Calculated properties

SnGeTe2 [P4/mmm]
functional: PBEsol
remark: without LO-TO splitting
highest phonon wavenumber at q = 0 (without LO–TO splitting): 105 cm-1